Computed values

[r2SCAN] LaCuSe2 in P21/c: net magnetic moment = 0.00 μB/atom
[r2SCAN+rVV10] RbAuZnSb2 in P4_2/mmc, No. 131: net magnetic moment = 0.00 μB/atom
[r2SCAN] Cs2RuO3 in P-62c, No. 190: net magnetic moment = 0.00 μB/atom
[PBE] RbEuGdF6 in P-6, No. 174: net magnetic moment = 0.00 μB/atom